DFT results

| Compound | Symmetry | Case | Theory | Remark | Result |
|---|---|---|---|---|---|
| Si2CGe | R3m | (11-20) surface, 7.0 Å film | PBEsol | - | mean nearest-neighbour (NN) spacing 2.000 Å; film thickness measured between the outermost atomic centers 6.522 Å; smallest interatomic separation 1.817 Å |
| C1 N1 Nb1 Ta1 | Pm | W-for-Nb substitution (W<sub>Nb</sub>) (site 3 of 3), on 1 of 6 sublattice sites | PBEsol | - | lattice constant a 4.440 Å; unit cell dimension b 4.390 Å; unit-cell edge length c 6.953 Å; average distance from the impurity site to the 6 nearest atoms 2.194 Å; ΔV/V (per-atom volumes) -0.384 % |
| manganese antimonide | P6<sub>3</sub>/mmc | (11-20) face, film 6.0 angstroms in thickness | PET-OMat-S (machine-learned potential) | - | surface energy γ 0.9 J/m2 |
| Al4 As5 Ga1 | I-4 | (100) face, film 4.5 angstroms in thickness | PBEsol | - | mean nearest-neighbour (NN) spacing 2.585 Å; film thickness measured between the outermost atomic centers 3.866 Å; smallest interatomic separation 2.575 Å |
| Al1 As3 Ga1 In1 | P3m1 | neutral As on the In site (As<sub>In</sub>), 24-atom cell, chemical potentials of the pure elements | PBE | - | defect formation enthalpy ΔH<sub>f</sub> 1.3 eV |
| As1 Cu1 O6 Sr2 | Fm-3m | Sn-for-As substitution (Sn<sub>As</sub>), on 1 of 4 sublattice sites | PBEsol | - | DOS within ~0.4 eV of E<sub>F</sub> 0.512 states/eV per atom |
| NiPd3Pt2Si3 | Amm2 | - | SevenNet-l3i5 (machine-learned potential) | - | G<sub>H</sub> 37.45 GPa; E<sub>VRH</sub> 105.5 GPa; ω<sub>max</sub>(Γ) of the simulation cell 388.9 cm^-1; ΔE<sub>mix</sub> vs. Amm2 Pd<sub>4</sub>Pt<sub>2</sub>Si<sub>3</sub> and Amm2 Ni<sub>4</sub>Pt<sub>2</sub>Si<sub>3</sub> -24.88 meV/atom; polycrystalline Poisson's ratio ν (Hill average) 0.408; longitudinal wave speed c<sub>L</sub> in a polycrystal 4.651 km s⁻¹ |
| InN | F-43m | (110) surface, 8.9 Å film | PBE | - | mean nearest-neighbour (NN) spacing 2.136 Å; film thickness measured between the outermost atomic centers 7.234 Å; smallest interatomic separation 2.078 Å |
| titanium | - | slab model of the (10-10) surface, about 11 Å thick, with tantalum in place of the outermost titanium | PBEsol | - | DOS within ~0.2 eV of E<sub>F</sub> 1.294 states/eV per atom |
| Mo1 Nb1 S8 W2 | Pmm2 | neutral S monovacancy (V<sub>S</sub>) (next to 1 Mo and 2 W), 24-atom simulation cell | PBE+D3(BJ) | - | average nearest-neighbor outward relaxation at the defect site -0.030 Å; maximum atomic displacement in the host lattice 0.043 Å |
| Cd1 Ge1 Se3 | R3m | isolated sheet, layer count 3 | PBE | - | DOS within ~0.2 eV of E<sub>F</sub> 0.607 states/eV per atom |
| zinc-blende indium bismuthide | - | (110) face, film 4.8 angstroms in thickness | RPBE | doubtful: it includes the strain energy of another functional's geometry | surface energy γ 0.1 J/m2 |
| Hf1 Se6 Ti1 Zr1 | P3m1 | neutral Se monovacancy (V<sub>Se</sub>) (site 6 of 6), 36-atom cell, chemical potentials of the pure elements | PBE+D3(BJ) | - | defect formation enthalpy ΔH<sub>f</sub> 2.8 eV |
| Cd1 Mn2 Si1 | P4/mmm | (110) face, film 7.7 angstroms in thickness | PBEsol | - | DOS within ~0.2 eV of E<sub>F</sub> 0.733 states/eV per atom; spin polarisation near the Fermi level -17.16 %; highest spin magnetic moment among all atomic sites 2.698 μ_B |
| C2 Ta1 Ti1 | R-3m | - | PET-OMAD-S (machine-learned potential) | - | atomic volume 10 A^3/atom |
| Si1 Sn2 | Imma | - | PBE | doubtful: it relaxed to a cell whose proportions differ from the given one's by over 8% | DOS within ~0.4 eV of E<sub>F</sub> 0.156 states/eV per atom |
| Al8 As3 P4 Sb1 | R3m | - | PBEsol | - | electron band mass 0.27 m_e |
| Fe2 Ni1 Pt1 | Cmmm | neutral Ni monovacancy (V<sub>Ni</sub>), 32-atom simulation cell | PBEsol | - | DOS within ~0.4 eV of E<sub>F</sub> 0.826 states/eV per atom; spin polarisation near the Fermi level -37.88 %; net spin magnetisation per cell 50.97 μ_B; highest spin magnetic moment among all atomic sites 2.761 μ_B |
| Hf1 N2 Zr1 | P-6m2 | C-for-N substitution (C<sub>N</sub>) (next to 6 Hf), with 16.7% carbon | LDA | - | DOS within ~0.4 eV of E<sub>F</sub> 0.265 states/eV per atom |
| La4 Sb3 | I-43d | neutral La monovacancy (V<sub>La</sub>), 28-atom simulation cell | PBE | doubtful | DOS within ~0.4 eV of E<sub>F</sub> 0.875 states/eV per atom |
| alumina | R3m | (11-20) face, film 9.1 angstroms in thickness | PBEsol | - | valence band maximum below the vacuum level 6.7 eV |
| full-Heusler Ni<sub>2</sub>MnSn | - | (110) face, film 8.4 angstroms in thickness | r²SCAN | - | vacuum work function 4.5 eV |
| Br1 K1 O3 | R3m | - | PBEsol+D3 | - | calculated direct band gap 3.658 eV |
| Al1 In1 Sb2 | R3m | (11-20) face, film 4.5 angstroms in thickness | PBE | - | mean nearest-neighbour (NN) spacing 2.701 Å; film thickness measured between the outermost atomic centers 3.079 Å; smallest interatomic separation 2.649 Å |